Simulation summary

Task: estimate the DFT-LDA result for TiNbCAs (space group P6_3mc).
Answer: mean atomic volume 13.2 A^3/atom

Q: What does PET-OMAD-S (machine-learned potential) give for TiVCu2Ge4 (space group P4mm) (remark: without LO-TO splitting)?
A: The highest phonon wavenumber at q = 0 (without LO–TO splitting) is 264 1/cm.